DFT results

compound	space group	functional	result
Y4InSnC2	P-6m2	r2SCAN	average partial charge on yttrium by Bader partitioning 1.72 e; average partial charge on indium by Bader partitioning -1.16 e; average partial charge on tin by Bader partitioning -1.12 e; average partial charge on carbon by Bader partitioning -2.31 e
FrMo(SO₄)₂	No. 147	r²SCAN+U	average partial charge on francium by Bader partitioning 0.95 e; average partial charge on molybdenum by Bader partitioning 2.15 e; average partial charge on sulfur by Bader partitioning 4.10 e; average partial charge on oxygen by Bader partitioning -1.41 e